Calculations on Ni2Mn3O8 in Pmn21, orthorhombic with r2SCAN+U+rVV10 yield a K0 of 176 GPa.
With DFT (r2SCAN), we obtain for a (10-14)-oriented surface of V3MoO6 in R3, rhombohedral a surface energy σ of 1.74 J/m².
Calculations on ThCr2Si2C in P4/mmm, tetragonal with r2SCAN+rVV10 (remark: the magnetic order is undecided) yield a magnetic moment of 0.00 Bohr magnetons per atom.
Calculations on a (3 1 -1)-oriented surface of ordered SrSe0.25S0.75 in C2/m, monoclinic with r2SCAN+rVV10 yield a surface energy σ of 0.55 J/m².